trirutile-type magnesium tantalate
functional: MPB, on r2SCAN with the gap of HSE06
shortest wavelength at which a waveguide's dispersion is anomalous: 602 nm

GaSiO3 (No. 162)
functional: MPB, on r2SCAN with the gap of HSE06
shortest wavelength at which a waveguide's dispersion is anomalous: 683 nm